When CoLaMn in Imma (-3% equibiaxial strain in (001)) is calculated with DFT-PBE, the net magnetic moment is 1.02 μB/atom.